DFT results

We ran r2SCAN+rVV10 on NEt3 adsorbed on amorphous SiO2 with 4.1 Si-CH3 per nm² (intact molecule, surface coverage 0.69 nm^-2) (remark: one small patch, and a learned potential made the glass) and found that its minimum nonbonded N(ads)···H(surf) distance is 2.29 Å and its largest C-H bond length change upon adsorption is -0.012 Å.